hexagonal Al0.75Sc0.25N (layered, basal planes fixed flat) with 6.25% Zn cation-site occupancy and a compensating N-site vacancy fraction of 2.08%, fully relaxed Al33Sc12Zn3N47 supercell, one special quasi-random structure by r²SCAN+rVV10 (remark: not checked against measurements) => energy relative to the wurtzite phase 108.4 meV per formula unit